DFT results

- bare Ru(0001) versus amorphous HfO2 with 6.7 OH per nm², initial uptake of tetraisopropoxohafnium with no inhibitor, precursor at 10 Pa: transition-state theory on optB88-vdW//r²SCAN+rVV10 (no better than guessing on published processes) (remark: r2SCAN+rVV10 missed its lab check on sticking probabilities; first steps on ideal surfaces, not a film's selectivity; one patch of a glass that a learned potential made; this approach missed its lab check on selectivity; uptake on HfO2 may be too high; uptake on Ru(0001) may be too high) log10[uptake rate on Ru(0001) / uptake rate on HfO2] at 150 °C 0.0, log10[uptake rate on Ru(0001) / uptake rate on HfO2] at 250 °C 0.0, log10[uptake rate on Ru(0001) / uptake rate on HfO2] at 350 °C 0.0